We ran harmonic transition-state theory on optB88-vdW//rev-vdW-DF2 on the reaction Rh(EtCp)(cod)* + O* → Rh(cyclo[CCH2CH2CHCHCH2CH2CH])(EtCp)* + OH* on Rh(100) (cod: 1,5-cyclooctadiene) (remark: the same calculation in rev-vdW-DF2 missed its lab check on barriers; an adsorbed state has a lower form, perhaps behind a barrier) and found that its log10(kf/s⁻¹) at 200 °C, per site at unit coverages is 2.1, its log10(kf/s⁻¹) at 300 °C, per site at unit coverages is 3.9 and its log10(kf/s⁻¹) at 400 °C, per site at unit coverages is 5.2.
When the reaction Ru(CH2CHCHCH2)(PhEt)* + O* → Ru(CH2CHCHCH)(PhEt)* + OH* on Ru(0001) precovered with 5.0 O per nm² (1.59 nm² cell, PhEt: ethylbenzene) is calculated with harmonic transition-state theory on optB88-vdW//rev-vdW-DF2 (remark: the same calculation in rev-vdW-DF2 missed its lab check on clean surfaces' barriers; a pose with a barely broken bond is lower; an adsorbed state may be short-lived; may be too fast, as any rise to the separated fragments isn't counted), the log10(kf/s⁻¹) at 200 °C, per site at unit coverages is -1.0, the log10(kf/s⁻¹) at 300 °C, per site at unit coverages is 1.6 and the log10(kf/s⁻¹) at 400 °C, per site at unit coverages is 3.3.